DFT results

Crystal & Symmetry & Case & Method & Remark & Result \\
\hline
Ge & P43212 & +1% biaxial strain in the (001) plane, other dimensions held & MACE-MPA-0 (machine-learned potential) & - & energy relative to the unstrained structure 2.328 meV per atom; average in-plane stress (σxx + σyy)/2 (tensile > 0) 1.661 GPa \\
Cr2C & Fddd & -4.5% biaxial strain in the (001) plane, other dimensions held & MACE-MPA-0 (machine-learned potential) & - & energy relative to the unstrained structure 119.3 meV per atom; average in-plane stress (σxx + σyy)/2 (tensile > 0) -55.16 GPa \\
L12 PtCo₃ & - & (110)-plane biaxial strain: -1.6% & MEAM (force field) & - & energy relative to the unstrained structure 7.846 meV per atom; average in-plane stress (σxx + σyy)/2 (tensile > 0) -6.333 GPa \\
Sc-Au-Cu compound Sc₄Au₃Cu & P4/mmm, tetragonal & (001)-plane biaxial strain: +1.5% & DFT (PBEsol) & doubtful & energy relative to the unstrained structure 3.709 meV per atom \\
Tl₂AsBi & I4̄2d, tetragonal & (110)-plane biaxial strain: -2.4% & PET-OMat-S (machine-learned potential) & - & energy relative to the unstrained structure 7.832 meV per atom; average in-plane stress (σxx + σyy)/2 (tensile > 0) -1.411 GPa \\
Hg₂SO₄ & P2/c, monoclinic & (001)-plane biaxial strain: +2.4% & MACE-MPA-0+D3(BJ) (machine-learned potential) & - & energy relative to the unstrained structure 3.363 meV per atom; average in-plane stress (σxx + σyy)/2 (tensile > 0) 1.346 GPa \\
Hg5Se4Te & R3m & +3% biaxial strain in the (0001) plane, other dimensions held & AM05 & - & energy relative to the unstrained structure 17.85 meV per atom; average in-plane stress (σxx + σyy)/2 (tensile > 0) 2.802 GPa \\
keatite (SiO₂) & P4₃2₁2, tetragonal & uniaxial strain ε = -3% along [110] & PET-OMat-S (machine-learned potential) & - & energy relative to the unstrained structure 2.586 meV per atom; uniaxial stress (+ tensile, − compressive) -1.872 GPa \\